DFT results

- TaPt4Zn3 (space group P4/mmm): DFT (r2SCAN) (remark: metallic, and in good metals electrons carry most of the heat) K/G 2.50, longitudinal sound velocity 4.41 km/s, shear-wave speed cs 2.25 km/s, mean acoustic wave velocity 2.52 km/s, Debye temp. 307 K, glass limit of κ_lat 0.83 W m⁻¹ K⁻¹
- NiPdTaTe3 (space group P2_1/m): r²SCAN+rVV10 (remark: metallic, and in good metals electrons carry most of the heat) K/G 2.05, longitudinal sound velocity 2.66 km/s, shear-wave speed cs 1.45 km/s, mean acoustic wave velocity 1.61 km/s, Debye temp. 167 K, glass limit of κ_lat 0.37 W m⁻¹ K⁻¹
- Ba2ZnSi2O7 (space group C2/c): DFT (r2SCAN) K/G 2.33, longitudinal sound velocity 5.31 km/s, shear-wave speed cs 2.77 km/s, mean acoustic wave velocity 3.10 km/s, Debye temp. 376 K, glass limit of κ_lat 1.0 W m⁻¹ K⁻¹
- ordered W0.2Mo0.8Rh (space group P4/mmm): DFT (r2SCAN) (remark: metallic, and in good metals electrons carry most of the heat) K/G 1.86, longitudinal sound velocity 6.40 km/s, shear-wave speed cs 3.59 km/s, mean acoustic wave velocity 3.99 km/s, Debye temp. 487 K, glass limit of κ_lat 1.3 W m⁻¹ K⁻¹
- ZrFe2CP (space group Cmcm): DFT (r2SCAN) (remark: metallic, and in good metals electrons carry most of the heat) K/G 1.91, longitudinal sound velocity 6.51 km/s, shear-wave speed cs 3.61 km/s, mean acoustic wave velocity 4.02 km/s, Debye temp. 522 K, glass limit of κ_lat 1.4 W m⁻¹ K⁻¹
- sarcopside-type Mg3(PO4)2: DFT (r2SCAN) K/G 1.55, longitudinal sound velocity 7.53 km/s, shear-wave speed cs 4.43 km/s, mean acoustic wave velocity 4.91 km/s, Debye temp. 658 K, glass limit of κ_lat 1.8 W m⁻¹ K⁻¹
- RhPt3Al4 (space group R3): DFT (r2SCAN) (remark: metallic, and in good metals electrons carry most of the heat) K/G 2.83, longitudinal sound velocity 5.07 km/s, shear-wave speed cs 2.48 km/s, mean acoustic wave velocity 2.79 km/s, Debye temp. 342 K, glass limit of κ_lat 0.95 W m⁻¹ K⁻¹
- Pt2CuB2 (space group I4/mmm): DFT (r2SCAN) (remark: metallic, and in good metals electrons carry most of the heat) K/G 2.82, longitudinal sound velocity 4.77 km/s, shear-wave speed cs 2.34 km/s, mean acoustic wave velocity 2.63 km/s, Debye temp. 347 K, glass limit of κ_lat 1.0 W m⁻¹ K⁻¹
- Hf5P6 (space group C2/m): DFT (r2SCAN) (remark: metallic, and in good metals electrons carry most of the heat) K/G 1.42, longitudinal sound velocity 5.12 km/s, shear-wave speed cs 3.08 km/s, mean acoustic wave velocity 3.41 km/s, Debye temp. 379 K, glass limit of κ_lat 0.88 W m⁻¹ K⁻¹
- C7H2BrF4NO (space group P-1): r²SCAN+rVV10 K/G 2.14, longitudinal sound velocity 3.30 km/s, shear-wave speed cs 1.77 km/s, mean acoustic wave velocity 1.98 km/s, Debye temp. 261 K, glass limit of κ_lat 0.75 W m⁻¹ K⁻¹
- LaNi4Al8 (space group I4/mmm): DFT (r2SCAN) (remark: metallic, and in good metals electrons carry most of the heat) K/G 1.45, longitudinal sound velocity 6.92 km/s, shear-wave speed cs 4.14 km/s, mean acoustic wave velocity 4.58 km/s, Debye temp. 558 K, glass limit of κ_lat 1.4 W m⁻¹ K⁻¹
- Hf4VIr3 (space group I4/mmm): DFT (r2SCAN) (remark: metallic, and in good metals electrons carry most of the heat) K/G 2.89, longitudinal sound velocity 4.15 km/s, shear-wave speed cs 2.02 km/s, mean acoustic wave velocity 2.27 km/s, Debye temp. 261 K, glass limit of κ_lat 0.68 W m⁻¹ K⁻¹
- La2Au3Zn4In (space group P-4m2): DFT (r2SCAN) (remark: metallic, and in good metals electrons carry most of the heat) K/G 4.42, longitudinal sound velocity 3.44 km/s, shear-wave speed cs 1.43 km/s, mean acoustic wave velocity 1.62 km/s, Debye temp. 175 K, glass limit of κ_lat 0.46 W m⁻¹ K⁻¹
- C40 VGe2 (space group P6422): DFT (r2SCAN) (remark: metallic, and in good metals electrons carry most of the heat) K/G 1.27, longitudinal sound velocity 6.28 km/s, shear-wave speed cs 3.90 km/s, mean acoustic wave velocity 4.30 km/s, Debye temp. 525 K, glass limit of κ_lat 1.3 W m⁻¹ K⁻¹